MACE-MPA-0 (machine-learned potential) gives AsPd2Se in P21/c (remark: without LO-TO splitting) an ω_max(Γ) of 189 cm-1.

SevenNet-l3i5 (machine-learned potential) predicts that C_{N} in CaNRh in P4/mmm (substitution level 1/8) has a substitution energy E_sub of 1.45 eV.

vdW-DF3-opt1 predicts that C3Ta2V2 in P-1 has a density of states within about 0.4 eV of the Fermi energy of 0.495 states/eV per atom.

HISS gives a K2Pt(311) slab in Fm-3m (11.3 Å thick film) a calculated lowest direct band-gap energy E_dir of 1.703 eV.

PBEsol gives Co6Si6Zr in P6/mmm (remark: doubtful: the average over energy may be far from the value at the Fermi level itself, and can even change the other way) a density of states within about 0.4 eV of the Fermi energy of 0.642 states/eV per atom.

r2SCAN predicts that neutral V_{La} (next to 1 As, 2 Ge and 3 Te) in AsGe2La6Te3 in P-1 (supercell of 36 atoms) has a mean radial displacement of the defect's first coordination shell (positive outward) of 0.091 angstrom and a maximum host-atom displacement Δr_max of 0.155 angstrom.

vdW-DF3-opt1 predicts that Ta2GaC MAX phase in P63/mmc has a density of states within about 0.4 eV of the Fermi energy of 0.360 states/eV per atom.

PBEsol gives Ga3AlBAs5 in Cm a calculated widest DOS gap near the Fermi level EF of 0.543 eV and a calculated electronic gap between occupied and empty levels of 0.543 eV.

optB88-vdW gives CoNiRh8 in P2/m a magnetization M of 0.26 μB/atom.

PET-MAD-S 1.6 (machine-learned potential) gives Nb3W in R-3m a volume per atom of 17.5 Å³ per atom.

BEEF-vdW gives Ge_{Te} in chalcopyrite copper gallium telluride in I-42d (substitution level 1/16) a calculated widest DOS gap near the Fermi level EF of 0.204 eV and a calculated electronic gap between occupied and empty levels of 0.000 eV. When CuGaTe2 (I-42d) is measured, the band gap is 1.24 eV (300 K, p-type).

HSE06+D3(BJ) gives S_{Se} (site 3 of 4) in Mo3Se8Ta in Pmm2 (substitution level 1/16) (remark: doubtful: the cells may differ in a second way, such as a distortion that only some of them made, so their differences needn't come from the stated change) a density of states within about 0.4 eV of the Fermi energy of 0.126 states/eV per atom.

WC predicts that B3N6NaPbSr3 in R-3m (remark: doubtful: it includes the strain energy of another functional's geometry) has a mixing energy relative to NaSr4B3N6 and NaPb4B3N6 in the Im-3m structure of -9.755 meV per atom.

PBEsol gives the (100) surface of ScFeSi in I4/mmm (5.8 Å film) an average distance from each atom to its closest neighbor of 2.411 angstrom, a separation of the film's two opposite outermost atomic planes of 3.899 angstrom and a shortest interatomic distance of 2.264 angstrom.

HSE06 gives Se_{Hg} in cinnabar-type mercury(II) oxide (substitution level 1/12) a calculated electronic gap between occupied and empty levels of 1.160 eV.

PBEsol predicts that a Cl6KV(110) slab in F-43m (17.0 Å thick film) has an electron affinity of 6.42 eV.